According to HSEsol, iron at the gallium position in GaN (gallium nitride) (in its lowest form at each charge) (remark: not checked against measurements) has a transition level above valence band (0/-1) of 2.80 eV, a pressure coefficient of the transition level's height above the valence band (0/-1) of 12 meV/GPa and a pressure coefficient of the transition level's depth below the conduction band (0/-1) of 25 meV/GPa. As measured, GaN (P63mc) has a defect level below the conduction band of 0.5 eV (for Fe, acceptor-like trap, approximate).
At the HSE06 hybrid DFT level, the hydrogen interstitial in h-boron nitride [P63/mmc] shows a distance from the H atom to its nearest neighbour, N (charge +1) of 1.05 Å and a distance from the H atom to its nearest neighbour, B (charge -1) of 1.21 Å.
According to r2SCAN+rVV10, an adsorbed silver cluster of 6 atoms on the clean Ta-terminated θ-TaN(0001) surface (unreacted with the surface) (remark: this method missed its lab check; the program warned about an electronic state; the slab's magnetism may be an artefact) has an energy of the heaped or upright form less the flat-lying form of 1.09 eV.
According to r2SCAN+rVV10, an N atom (bonded to 2 C and Zr; accepting an H bond from O; one of 4 alike) of intact adsorbed Zr(NMe2)4 on OH- and H-passivated Si(100)-2×1 (one of each per dimer, OH lining one side of the row and H the other) (coverage 0.85 per nm²) (remark: at best metastable, as a reacted form is lower) has a bond length N-C of 1.45 Å, a bond length N-Zr of 2.11 Å, a hydrogen-bond length from H to its acceptor (accepted from O) of 1.87 Å and a height above the adsorbate-free surface's top heavy atom of 2.2 Å.